At the r2SCAN+D3(BJ) level, α-ThSi2-type LaSi₂ (#141) shows a N(E) within ~0.2 eV of E_F of 0.441 states/eV per atom.

According to hybrid DFT (HSE06), CaNiGa6 (P4/mmm) has a N(E) within ~0.2 eV of E_F of 0.254 states/eV per atom, a shear modulus (VRH average) of 35.43 GPa, a polycrystalline Young's modulus (Hill) of 91.72 GPa, a C11 of 133.5 GPa, a C12 of 27.63 GPa and a C13 of 53.14 GPa.

According to rMS-RPBEl, InHf₄C₂As (#187) has a N(E) within ~0.2 eV of E_F of 0.391 states/eV per atom.

According to mBEEF, Co₅Si (#164) has a N(E) within ~0.2 eV of E_F of 0.748 states/eV per atom, a spin polarization near the Fermi level of -55.98 % and a maximum local spin moment of 1.981 μ_B.

According to DFT (r2SCAN), Hf2MnFe3 (R-3m) has a N(E) within ~0.2 eV of E_F of 0.401 states/eV per atom, a spin polarization near the Fermi level of 30.43 % and a maximum local spin moment of 2.760 μ_B.

According to SCAN, Sn₂TaSSe₅ (#156) (-1.5% biaxial strain in the (0001) plane) has a N(E) within ~0.2 eV of E_F of 0.250 states/eV per atom.

At the DFT-LDA level, ScSe3 (Cmcm) (-1.2% uniaxial strain along [010]) shows a N(E) within ~0.2 eV of E_F of 0.206 states/eV per atom.

At the DFT-LDA level, Co6PdNi (Pmm2) shows a N(E) within ~0.2 eV of E_F of 0.989 states/eV per atom, a spin polarization near the Fermi level of -66.93 % and a maximum local spin moment of 1.625 μ_B.